DFT results

MS1 gives MgLiCuSnSe4 [I-4, No. 82] a CBM effective mass of 0.16 m_e. r²SCAN predicts that Ga6P3Sb2As [Cm, No. 8] has a CBM effective mass of 0.23 m_e. GGA-PBEsol gives Ag4BrCl3 [Amm2, No. 38] a CBM effective mass of 0.25 m_e. r²SCAN+D3(BJ) gives LuZnPO [R-3m, No. 166] a CBM effective mass of 0.35 m_e. r²SCAN predicts that CuAgZnSiS4 [I-4, No. 82] has a CBM effective mass of 0.23 m_e. GGA-PBEsol gives Mg3Se2Te [Imm2, No. 44] a CBM effective mass of 0.18 m_e. r²SCAN predicts that HgAlSbTe [R3m] has a CBM effective mass of 0.05 m_e. HSE12 gives CsLi2Sb [R-3m, No. 166] a CBM effective mass of 0.26 m_e. r²SCAN gives InPbI2Br [Cm, No. 8] a CBM effective mass of 0.47 m_e. r²SCAN gives Sr8N4Se [F-43m, No. 216] (remark: doubtful) a CBM effective mass of 1.15 m_e. DFT-LDA gives GaAsS4 [I-4] (remark: doubtful: it relaxed to a cell whose proportions differ from the given one's by over 8%) a CBM effective mass of 0.58 m_e. AK13 gives Zn2SnGeN4 [I-4, No. 82] a CBM effective mass of 0.16 m_e. HSE predicts that Be2Si2Bi3Sb [C2, No. 5] has a CBM effective mass of 0.16 m_e. r²SCAN+rVV10 gives SnPbTi2O6 [P4mm] a CBM effective mass of 1.03 m_e. GGA-PBEsol gives Rb2NaLiS2 [P-4m2, No. 115] a CBM effective mass of 0.29 m_e. GGA-PBEsol predicts that MgNb2S6 [C2/m, No. 12] has a CBM effective mass of 0.98 m_e.